Calculated properties

HSEsol gives BaCu<sub>4</sub>O<sub>4</sub> (P4/nbm) a largest spin moment on one atom of 0.446 μB.

WC gives the (110) surface of HoAu2In (Fm-3m) (4.9 Å film) (remark: doubtful: the run may have ended in a false, metastable or unconverged electronic or spin state) a magnetic moment of 0.9 μB/atom.

rMS-RPBEl predicts that Sn substituting for Al in Au5Al2 (P-1) (1 in 8) (remark: doubtful: it includes the strain energy of another functional's geometry) has a substitution energy of 0.8 eV.

HSE06 gives Cs<sub>2</sub>Ga<sub>3</sub> (I4/mmm) a calculated band gap of 0.2 eV.

LDA predicts that a Ba-on-Sr substitution (Ba<sub>Sr</sub>) in BiO<sub>6</sub>ScSr<sub>2</sub> (P2<sub>1</sub>/c) (site fraction 1/8) (remark: doubtful: it includes the strain energy of another functional's geometry) has a substitution energy of 0.2 eV.

MGGAC predicts that Ba2CaReO6 (I4/m) has a density of states within about 0.2 eV of the Fermi level of 0.516 states/eV per atom.

PET-OMat-S (machine-learned potential) gives MnTaTi (I4mm) a lowest optical phonon at the zone centre (negative if imaginary) of 173.7 cm⁻¹.

HSE06 gives the (10-11) surface of Pd2CuSn4 (R-3m) (11.0 Å film) a work function of 4.4 eV.

PBEsol predicts that the LaNi<sub>2</sub>ScSi<sub>2</sub> (11-20) surface (P-3m1) (6.2-Å-thick slab) has a calculated band gap of 0.0 eV.

r²SCAN gives Al<sub>3</sub>Cu<sub>2</sub>Ta<sub>3</sub> (P3m1) a lattice constant a of 4.374 Å, a lattice constant c of 7.931 Å, a density of 9.489 g/cm³, a mean distance to the nearest neighbour of 2.559 Å and a shortest distance between two atoms of 2.431 Å.

HSE06 gives the Hf<sub>2</sub>MoPd (110) surface (Fm-3m) (11.5-Å-thick slab) (remark: doubtful: it includes the strain energy of another functional's geometry) a surface energy of 2.2 J/m2.

PBEsol predicts that Hf5CN4 (I4/mmm) has a volume of 12 Å³/atom.

r²SCAN predicts that a neutral vacancy on the In sublattice (V<sub>In</sub>) (6-fold site) in In<sub>2</sub>Pd<sub>3</sub>S<sub>2</sub> (R-3m) (supercell size: 28 atoms, reference: pure elements) has a formation energy of 1.5 eV.

r²SCAN gives PtSiY<sub>2</sub> (P2<sub>1</sub>/m) a formation energy of -1.1 eV/atom.

AM05 gives an O-on-N substitution (O<sub>N</sub>) (site 2 of 2) in NTa<sub>2</sub> (P-31m) (site fraction 1/9) a density of states within about 0.4 eV of the Fermi level of 0.429 states/eV per atom.

r²SCAN predicts that neutral H in an interstitial position (H<sub>i</sub>) in AgPt<sub>7</sub> (Fm-3m) (32 atoms per supercell) has a density of states within about 0.4 eV of the Fermi level of 1.062 states/eV per atom.

r²SCAN+rVV10 predicts that a Co-on-Al substitution (Co<sub>Al</sub>) in CaTi2O4-type Al<sub>2</sub>MgO<sub>4</sub> (site fraction 1/20) has a substitution energy of 5.6 eV.

r²SCAN predicts that a neutral Sn self-interstitial (Sn<sub>i</sub>) in C<sub>2</sub>InSnY<sub>4</sub> (P-6m2) (32 atoms per supercell) has a density of states within about 0.4 eV of the Fermi level of 0.349 states/eV per atom.

vdW-DF predicts that In<sub>2</sub>Te<sub>3</sub> (R-3c) has a density of states within about 0.2 eV of the Fermi level of 0.145 states/eV per atom.

PET-OMat-S (machine-learned potential) predicts that Au2AgIn2 (Pmmn) has a formation energy of -0.2 eV/atom.

LDA gives O<sub>2</sub>Sc<sub>2</sub>Sn (I4/mmm) a formation energy of -2.8 eV/atom.

LDA gives As<sub>6</sub>BGa<sub>4</sub>In (Pm) a volume of 21 Å³/atom.

LDA predicts that the Hf<sub>3</sub>Pd<sub>2</sub>Ru (110) surface (P4/mmm) (9.0-Å-thick slab) (remark: doubtful: it includes the strain energy of another functional's geometry) has a surface energy of 2.1 J/m2.

SevenNet-l3i5 (machine-learned potential) gives Cs2TeO2F4 (C2/m) a lowest optical phonon at the zone centre (negative if imaginary) of 33.94 cm⁻¹.

HSE06 gives Mo4CoGaSe5S3 (Cm) a largest spin moment on one atom of 1.677 μB.

PBEsol predicts that a neutral vacancy on the Si sublattice (V<sub>Si</sub>) in La<sub>2</sub>Mg<sub>6</sub>Si<sub>3</sub> (P31m) (66 atoms per supercell) has a density of states within about 0.4 eV of the Fermi level of 0.289 states/eV per atom.

r²SCAN+SOC predicts that a neutral In-on-Au antisite in TiAuIn2 (P4/mmm) (32-atom cell, from the pure elements) has a formation energy of 0.6 eV.

r²SCAN gives the (001) surface of Ce2Ni2Sn (Immm) (3.9 Å film) (remark: doubtful: it includes the strain energy of another functional's geometry) a surface energy of 1.2 J/m2.

PBEsol predicts that the Cd<sub>4</sub>SeTe<sub>4</sub>Zn (010) surface (Cm) (8.9-Å-thick slab) has an electron affinity of 3.9 eV.

N12-SX gives an atomically thin sheet of Bi<sub>4</sub>GeSnTe<sub>8</sub> a calculated widest gap near the Fermi level of 1.035 eV and a calculated gap between filled and empty levels of 1.035 eV.

r²SCAN+SOC gives the AgGa<sub>2</sub>Pt<sub>2</sub> (100) surface (P4/mbm) (7.4-Å-thick slab) a density of states within about 0.2 eV of the Fermi level of 0.324 states/eV per atom.

PBEsol gives the O<sub>3</sub>TiW (100) surface (C2/m) (20.8-Å-thick slab) a surface energy of 1.3 J/m2.